Simulation summary

[transition-state theory with Eckart tunneling on ωB97M-V//ωB97X-D3(BJ)] reaction of BHBr2 with H2 to form BH2Br and HBr in the gas phase (remark: this method missed its lab check on rates): log10 of the high-pressure-limit rate constant (cm³ molecule⁻¹ s⁻¹) at 100 °C = -28.6, log10 of the high-pressure-limit rate constant (cm³ molecule⁻¹ s⁻¹) at 200 °C = -25.0, log10 of the high-pressure-limit rate constant (cm³ molecule⁻¹ s⁻¹) at 300 °C = -22.7, log10 of the high-pressure-limit rate constant (cm³ molecule⁻¹ s⁻¹) at 400 °C = -21.0
[HSE06 on r2SCAN+rVV10 geometries] polar orthorhombic (Pca21) Hf0.5Zr0.5O2, (011) film at -1% biaxial strain, one quasi-random Hf16Zr16O64 cell, uniform polarization reversal with oxygen crossing the cation planes, through Pbcm: computed band gap (at the transition state) = 5.75 eV